{"formula": "C6H2Br2N2O", "sg": "#19", "xc": "r²SCAN+D3(BJ)", "E_f [eV per atom]": 0.10}
{"formula": "PdNi6Ag2In3", "sg": "P3m1", "xc": "DFT (PBEsol)", "E_f [eV per atom]": 0.03}
{"formula": "PbMg3SeTe3", "sg": "Pmm2", "xc": "PET-OMat-S+D3(BJ) (machine-learned potential)", "E_f [eV per atom]": -0.69}
{"formula": "Zn6NSbBi2", "sg": "Fm-3m", "xc": "PET-OMat-S (machine-learned potential)", "E_f [eV per atom]": 0.32}
{"formula": "In4CuO7", "sg": "#12", "xc": "MACE-MPA-0 (machine-learned potential)", "E_f [eV per atom]": -1.40}
{"formula": "TiFeCo4", "sg": "#216", "xc": "r²SCAN-L", "remark": "doubtful: it includes the strain energy of another functional's geometry", "E_f [eV per atom]": -0.15}
{"formula": "ScSeF", "sg": "C2/m", "xc": "SCAN+rVV10", "E_f [eV per atom]": -2.88}
{"formula": "Si3GeC4", "sg": "#8", "case": "Cm ordering, 38% unlike pairs", "xc": "DFT (r2SCAN)", "E_f [eV per atom]": -0.18}